Formula, Symmetry, Case, Method, Result
Ga2AlAs3, "P3m1, no. 156", (0001)-plane biaxial strain: +1.2%, DFT (r2SCAN), "energy relative to the unstrained cell 3.526 meV/atom; mean in-plane stress, positive in tension 2.020 GPa"
SrPb2SnTe4, "P2/m, no. 10", -, DFT (PBEsol), volume 34 Å³ per atom